Simulation summary

H in Mo (c_Ti = 10 ppm, T = 85 °C) / PBE / trap's binding energy 0.206 eV
GdSeBr (Pmmn) / r²SCAN+rVV10 / exfoliation energy 13.8 meV/Å²
Cu3VSe4 (copper vanadium selenide) (P-43m) / r2SCAN / density 5.32 g/cm³ / energy above competing phases -126 meV/atom / cohesive energy 3.88 eV/atom
Hg impurity in a 10 nm Ga17In19N36 layer / VASP (PBE+U) / level above the valence edge 0.7093 eV / barrier to electron capture 0.224 eV / log10 of the SRH lifetime -7.33 s
CuAlTe2 (copper aluminium ditelluride) (P-4m2) / r²SCAN+D4 / density 5.40 g/cm³; vs observed: CuAlTe2 (chalcopyrite, I-42d): density = 5.5 g/cm³
aluminum-doped 4H-SiC with a doping concentration of 10^17.6 cm⁻³, annealed at 1200 °C after growth at 1400 °C, an anion share of 1 and a hydrogen pressure of 10^−1 bar / HSE06 with charged-cell correction (remark: hydrogen from H2 or its compound with the anion, whichever gives it the lower chemical potential) / acceptor level 0.213 eV
Mg(IO3)2 (magnesium iodate) (P21) / HSE06 / theoretical band gap 4.91 eV
cubic Laves phase CeOs2 / PBE / magnetic moment 0.00 μB per atom
Ti5Sn3C3 (R3m) / r2SCAN / energy above competing phases 37 meV/atom / states at Fermi level 0.29 per eV per atom
NaLuO2 (C2/m) / PBEsol / binding energy of a hydrogen-like donor 26.04 meV / orbital radius of a hydrogen-like donor 16.7 Å / static permittivity that screens a point charge 16.4
CsBeBN2 (P1) / HSE06 / theoretical least direct gap 2.75 eV
CuScO2 with 10^19.85 magnesium dopant atoms per cubic centimetre, synthesized at 1100 °C with the anion share set to 0 and the copper share to 0 / VASP (PBEsol with hybrid band edges) (remark: in holes, at the solubility limit) / log10 of the doping limit per cm³ 19.14